{"compound": "tetragonal LaLuV2O8", "space_group": "I-4m2", "method": "GGA-PBEsol", "transverse speed of sound in a polycrystal [km/s]": 2.817, "elastic Debye temperature [K]": 393.1}
{"compound": "tetragonal AlBN2", "space_group": "P-4m2", "system": "under biaxial strain of +3% in the (001) plane", "method": "GGA-PBEsol", "transverse speed of sound in a polycrystal [km/s]": 7.190, "elastic Debye temperature [K]": 1164}
{"compound": "Be3ZnSe4", "space_group": "P-43m", "method": "GGA-PBEsol", "transverse speed of sound in a polycrystal [km/s]": 3.096, "elastic Debye temperature [K]": 389.3}
{"compound": "tetragonal LuTiH4", "space_group": "P4/mmm", "method": "PET-OMAD-S (machine-learned potential)", "transverse speed of sound in a polycrystal [km/s]": 2.784, "elastic Debye temperature [K]": 453.5}
{"compound": "cubic ordered Zn0.75Cd0.25S", "space_group": "P-43m", "method": "GGA-PBEsol", "transverse speed of sound in a polycrystal [km/s]": 2.512, "elastic Debye temperature [K]": 306.4}
{"compound": "NaLi7Se4", "space_group": "P-43m", "method": "PET-OMat-S (machine-learned potential)", "transverse speed of sound in a polycrystal [km/s]": 2.775, "elastic Debye temperature [K]": 341.4}
{"compound": "Cd2SeS", "space_group": "P-4m2", "method": "GGA-PBEsol", "transverse speed of sound in a polycrystal [km/s]": 1.761, "elastic Debye temperature [K]": 198.3}
{"compound": "cubic ordered Mg0.75Zn0.25Te", "space_group": "P-43m", "method": "GGA-PBEsol", "transverse speed of sound in a polycrystal [km/s]": 1.798, "elastic Debye temperature [K]": 189.6}
{"compound": "orthorhombic NbMo3", "space_group": "Cmmm", "method": "GGA-PBEsol", "transverse speed of sound in a polycrystal [km/s]": 3.325, "elastic Debye temperature [K]": 441.1}
{"compound": "trigonal Y3Ag2Ir", "space_group": "P-3m1", "method": "PET-OMAD-S (machine-learned potential)", "transverse speed of sound in a polycrystal [km/s]": 2.001, "elastic Debye temperature [K]": 240.5}
{"compound": "trigonal AlBPSb", "space_group": "P3m1", "method": "GGA-PBEsol", "transverse speed of sound in a polycrystal [km/s]": 3.763, "elastic Debye temperature [K]": 462.8}
{"compound": "orthorhombic BaSn", "space_group": "Cmcm", "method": "GGA-PBEsol", "transverse speed of sound in a polycrystal [km/s]": 1.714, "elastic Debye temperature [K]": 169.0}
{"compound": "rhombohedral InBPSb", "space_group": "R3m", "system": "under biaxial strain of +3% in the (0001) plane", "method": "GGA-PBEsol", "transverse speed of sound in a polycrystal [km/s]": 2.893, "elastic Debye temperature [K]": 337.5}
{"compound": "tetragonal ordered Mg0.75Zn0.25O", "space_group": "P4/mmm", "system": "under biaxial strain of -0.8% in the (001) plane", "method": "GGA-PBEsol", "transverse speed of sound in a polycrystal [km/s]": 5.010, "elastic Debye temperature [K]": 784.0}
{"compound": "Sr4Te3Se", "space_group": "Pm-3m", "method": "GGA-PBEsol", "transverse speed of sound in a polycrystal [km/s]": 2.183, "elastic Debye temperature [K]": 221.1}
{"compound": "TiO2(B)", "space_group": "C2/m", "expt.": "TiO2 (phase not stated): transverse speed of sound = 5.13 km/s (298 K); TiO2 (rutile, P42/mnm): Debye temperature = 758 K (single crystal, calorimetric, low-temperature limit, helium range)", "method": "GGA-PBEsol", "transverse speed of sound in a polycrystal [km/s]": 4.144, "elastic Debye temperature [K]": 608.9}